| Crystal | Method | Closest C(ads)–Si(surf) contact [Å] | Closest O(ads)–Si(surf) contact [Å] | Closest C(ads)–Ni(surf) contact [Å] | r_max(C–C), adsorbate-internal bonds [Å] | C–O bond length in the adsorbate [Å] |
|---|---|---|---|---|---|---|
| CH3CCHC(CH2)O adsorbed on Ni/Si-terminated NiSi(111) | rev-vdW-DF2 | 1.90 | 1.72 | 2.03 | 1.53 | 1.34 |